DFT results

At the r²SCAN on HSE06 geometries level, interstitial Ni in alpha-Al2O3 (R-3c) (charge +3, spin 1/2, about Ci symmetry, nucleus: Ni with 6 O at 1.85 to 1.98 Å and 2 Al at 2.27 to 2.28 Å, part of the defect and with the most spin) (remark: transition-metal guests' couplings missed their lab check; the orbital term is left out, and may be large) shows a ⁶¹Ni anisotropic hyperfine interaction constant b (A<sub>∥</sub> = a + 2b) of -66.3 MHz.
According to PBEsol on HSE06 geometries, a substitutional Ni impurity at the B site in cubic BN (charge +1, spin 1, about Cs symmetry, nucleus: Ni with 4 N at 1.77 Å, part of the defect and with the most spin) (remark: transition-metal guests' couplings missed their lab check; the orbital term is left out, and may be large) has a ⁶¹Ni anisotropic hyperfine interaction constant b (A<sub>∥</sub> = a + 2b) of 26.5 MHz.
According to r²SCAN on HSE06 geometries, a substitutional Ni impurity at the Ti site in anatase (TiO<sub>2</sub>) (charge -1, spin 1/2, about D2d symmetry, nucleus: Ni with 6 O at 1.85 to 1.99 Å, part of the defect and with the most spin) (remark: transition-metal guests' couplings missed their lab check; the orbital term is left out, and may be large) has a ⁶¹Ni anisotropic hyperfine interaction constant b (A<sub>∥</sub> = a + 2b) of 70.6 MHz.